Ir2NiRu5Cu4 (Cm) by GGA-PBEsol => formation energy 0.1 eV/atom
Ag4Al3GaSe8 (P1) by r²SCAN+SOC => mean electron effective mass 0.15 m_e
ScHfN (P3m1), neutral Hf(Sc) defect, 27-site supercell, all Δμ = 0 relative to the elemental phases by r²SCAN+SOC => formation energy 0.1 eV
Ba2SrPbO5 (P-42m) by MACE-MPA-0 (machine-learned potential) => volume 21 Å³/atom
NbNi4P2 (P4_2/mnm), (001) surface plane, 3.5 Å thick film by r²SCAN => work function 4.7 eV
Hf4CN (I4_1md), (110) surface plane, 8.0 Å thick film by PET-MAD-S 1.6 (machine-learned potential) => surface energy 2.7 J/m2
AuIn8Bi2, (100) thin film, ca. 8 Å thick, in the ordered crystal's own setting by GGA-PBEsol => work function 3.8 eV
NbMoSeTe3 (P3m1), neutral F(i) defect, supercell size: 24 atoms by GGA-PBEsol => density of states within about 0.4 eV of the Fermi level 0.523 states/eV per atom, net spin moment of the cell 0.000 μB, largest spin moment on one atom 0.000 μB